At the r2SCAN (VASP) level, O on Fe(110) under +2% strain shows an O adsorption energy at 1/4 ML coverage of -3.62 eV, a differential O adsorption energy from 1/4 to 1/2 ML of -2.57 eV, an energy of adsorption of additional oxygen from 1/2 up to 1 monolayer coverage of -1.49 eV, an adsorption-induced work-function shift ΔΦ at θ = 1/4 ML of 0.37 eV and an O–surface stretching frequency at 1/4 ML of 480 cm⁻¹.

At the PET-MAD (a learned potential) level, the nitrogen diffusion step along an O-Si⁴⁺-O unit in the amorphous SiO2 network (structure B, around site 137, 164° and 131° Si-O-Si bridges) shows an energy change ΔE of the diffusion jump of -0.218 eV and an E_mig of 1.96 eV.